Computed values

| compound | space group | system | functional | remark | result | measured |
|---|---|---|---|---|---|---|
| Mg2CdZnSe4 | No. 121 | - | rev-vdW-DF2 | - | average volume per atom 26 Å³/atom | - |
| TaCr2AlC2 | No. 194 | - | DFT-r2SCAN | - | average DOS within approximately ±0.4 eV of the Fermi level 0.331 states/eV per atom; spin polarization near the Fermi level 9.57 %; Hill shear modulus 113.4 GPa; Young's modulus (Voigt–Reuss–Hill average) 281.5 GPa; elastic constant C11 347.1 GPa; elastic constant C12 123.0 GPa | - |
| Sc4RhCo2Hg | R-3m | -1.2% biaxial strain in the (0001) plane | DFT-HSE06 | - | total magnetic moment per atom 0.3 μ_B/atom | - |
| CH3F | No. 14 | pressurized to 4 GPa | TASK | doubtful: the cells may differ in a second way, such as a distortion that only some of them made, so their differences needn't come from the stated change | calculated VBM–CBM gap 9.1 eV | - |
| Pb2ZrTiO6 | No. 123 | - | DD-RSH-CAM | - | calculated lowest direct band-gap energy E_dir 3.436 eV; median photon energy hν for optical transitions 7.730 eV | - |
| CO2 | No. 136 | pressurized to 4 GPa | rVV10 | - | calculated lowest direct band-gap energy E_dir 6.925 eV | - |
| PtF4 | I41md | +1.5% uniaxial strain along [110], other dimensions held | DFT-HSE06 | - | calculated lowest direct band-gap energy E_dir 3.368 eV | - |
| Ti2Rh | No. 139 | pressurized to 10 GPa | DFT (LDA) | - | average volume per atom 14 Å³/atom | - |
| Ti2Cr2CN3 | No. 35 | uniaxially strained by +0.5% along [001] | DFT-PBEsol | - | total magnetic moment per atom 0.0 μ_B/atom | - |
| Nb2CoNi2Si4 | No. 156 | - | MGGAC | - | calculated VBM–CBM gap 0.0 eV | - |
| WNi4 | No. 87 | uniaxially strained by +2.4% along [110] | DFT-r2SCAN | - | c-axis lattice parameter 3.471 Å; mass density 12.12 g/cm^3; mean nearest-neighbour (NN) spacing 2.492 Å; shortest Ni–X distance (X in the first shell) 2.489 Å; longest Ni bond length in the first coordination shell 2.599 Å; average strain perpendicular to the loading direction -0.794 % | unstrained WNi4 (β, D1a MoNi4-type, I4/m): a = 5.73, c = 3.533 Å |
| CeAuOS | No. 67 | - | SevenNet-0 (machine-learned potential) | - | average volume per atom 18 Å³/atom | - |
| La3Zn4Si2 | P-62m | - | DFT-PBEsol | - | calculated VBM–CBM gap 0.0 eV | - |
| Ti6ZnSn | P4/mmm | +1.5% biaxial strain in the (001) plane, other dimensions held | DFT-PBEsol | - | average DOS within approximately ±0.2 eV of the Fermi level 1.092 states/eV per atom; elastic strain energy 5.193 meV atom⁻¹; avg. in-plane stress (+ = tension) 3.802 GPa | - |
| MnPtAu2 | No. 123 | - | DFT-PBEsol | not the ground state | ΔHf -0.1 eV atom⁻¹ | - |
| Mg3HgAg2 | No. 123 | - | r2SCAN-L | - | reflectance at 589 nm 86.27 %; optical constant n at 589 nm 0.971; optical constant n at 193 nm 0.508; extinction coefficient at 193 nm 1.316 | - |
| Ti4CoNi3 | No. 8 | Cm ordered phase, 25% dissimilar pairs | DFT-r2SCAN | - | average DOS within approximately ±0.4 eV of the Fermi level 0.715 states/eV per atom; E_rel (reference: Cm ordering, 50% unlike pairs) -6.294 meV atom⁻¹ | - |
| CdMgTiSe4 | No. 82 | - | DFT-PBEsol | - | electron band mass 0.59 m_e | - |
| Ti2FeAuCo2Al2 | P-4m2 | - | MS-B86bl | not the ground state; doubtful | calculated VBM–CBM gap 0.0 eV | - |
| Nb3Mo3PbGe | No. 146 | - | DFT-r2SCAN | - | calculated VBM–CBM gap 0.0 eV | - |
| IrCuMgGa | No. 119 | - | PET-MAD-S 1.6 (machine-learned potential) | - | min. optical phonon freq. at Γ (imag. as negative) 112.6 cm-1 | - |
| V4WC4O | No. 166 | - | DFT-PBEsol | without LO-TO splitting | highest optical phonon frequency at Γ 714 cm-1 | - |
| Ba2TcSe4 | No. 139 | +2.4% biaxial strain in (100), no Poisson relaxation | DFT-r2SCAN | - | mean nearest-neighbour (NN) spacing 2.784 Å; shortest Tc–X distance (X in the first shell) 2.423 Å; longest Tc bond length in the first coordination shell 2.751 Å | - |
| MgZn3Se4 | No. 215 | - | DFT-PBEsol | - | total (electronic + ionic) dielectric constant 9 | - |